Simulation summary

Formula	Space group	System	Theory	Remark	Result
Mg3PtZn2	P4/mmm	on the lattice of Mg3PtAu2	r²SCAN+SOC	-	density of states within about 0.2 eV of the Fermi level 0.268 states/eV per atom
Zr2NiSi	P2_1/m, #11	-	HSE06 hybrid DFT	without LO-TO splitting	highest zone-center phonon frequency 353 cm⁻¹
CaMgZnAl	F-43m, #216	-	DFT-LDA	-	elastic constant C44 52.13 GPa; Poisson's ratio (Hill average) 0.234; longitudinal speed of sound in a polycrystal 5.347 km/s; transverse speed of sound in a polycrystal 3.149 km/s; elastic Debye temperature 384.6 K
Si5C3	R3m, #160	-	DFT (PBEsol)	-	volume 12 Å³ per atom